We ran PBEsol on Pb3SeTe2 (P-6m2) and found that its heat of formation is -0.4 eV per atom.
We ran GW (G0W0@PBE) on InAlSb₂ (P4̄m2, no. 115) (+1.5% biaxial strain in the (001) plane) and found that its calculated minimum direct band gap is 1.051 eV.
We ran GFN1-xTB (tight binding) on SnGeSi₄N₈ (Pm, no. 6) (+0.8% biaxial strain in the (001) plane) and found that its atomic volume is 12 Å³ per atom.
We ran PBEsol on Sr₂HfTiO₆ (P4/mmm, no. 123) (at 12 GPa) (remark: doubtful) and found that its electron effective mass m* is 0.61 m_e.